Simulation summary

Sr3Ca3SiS8 in R-3m by r2SCAN+rVV10 -> m_e* 0.39 m0
P2PdS6 in Pmna by DFT-r2SCAN -> m_e* 1.28 m0
BaS3Sn2 in I4/mmm by mTASK -> m_e* 0.20 m0
Na2LaInTe4 in P2/m by DFT-r2SCAN -> m_e* 0.44 m0
BaCaIP in R3m by AM05 -> m_e* 0.53 m0
Pb3SeTe3Zn in Amm2 by DFT-PBEsol -> m_e* 0.17 m0
Na3TlI4 in Cmmm by r2SCAN+D3(BJ) -> m_e* 0.48 m0
B2GeMgN4 in I-42m by DFT (LDA) (remark: doubtful) -> m_e* 0.69 m0
CrInLi2O4 in C2/m by DFT-PBEsol -> m_e* 0.54 m0
CaLi2OTe in P4/mmm by MS-PBEl -> m_e* 0.34 m0
Mg3Pb4Se2Te5 in R3m by DFT-r2SCAN -> m_e* 0.66 m0
Mg2PbSe4 in I-42m by DFT-HSE06 (remark: doubtful) -> m_e* 0.65 m0
GeLiPdY in F-43m by DFT (LDA) -> m_e* 0.41 m0
Ga4AlN5 in R3m by DFT-PBEsol -> m_e* 0.18 m0
AsTeCl in P63mc by GAM -> m_e* 0.21 m0
Cd4SeTe4Zn in Imm2 by DFT (LDA) -> m_e* 0.04 m0
BaTl2Se4 in Cccm by rev-vdW-DF2 -> m_e* 0.33 m0
MgCd3SeS3 in R3m by WC -> m_e* 0.14 m0
Bi3BrI2Sr6 in C2/m by DFT-r2SCAN -> m_e* 0.22 m0
CdMg2O4Zn in R3m by r2SCAN+D4 -> m_e* 0.30 m0
CsHg2RbS4Tl2 in P2 by r2SCAN+rVV10 (remark: doubtful: it relaxed to a cell whose proportions differ from the given one's by over 8%) -> m_e* 0.39 m0
K2MgGeO4 in I-4 by DFT-r2SCAN -> m_e* 0.42 m0
ordered PbS0.4Se0.6 in R-3m by DFT-r2SCAN (remark: doubtful) -> m_e* 0.16 m0
CsNaCdO2 in C2/m by MVS -> m_e* 0.34 m0
K2SnCl6 in P-3m1 by SOGGA -> m_e* 0.57 m0
Al2BGa3P6 in Pmm2 by vdW-DF2 -> m_e* 0.41 m0
CsLaO8Te2 in P-3m1 by DFT-PBEsol -> m_e* 0.74 m0
CaMgP2Sr in Cmc21 by DFT (LDA) -> m_e* 0.32 m0
C2N2S2Zn in C2/m by rVV10 -> m_e* 1.17 m0
Cd4SrO5 in I4/m by AM05 -> m_e* 0.18 m0
AsBr5CsRb in Imm2 by DFT-PBEsol (remark: doubtful) -> m_e* 0.69 m0
GeMg4O8Si in F-43m by r2SCAN+D3(BJ) -> m_e* 0.38 m0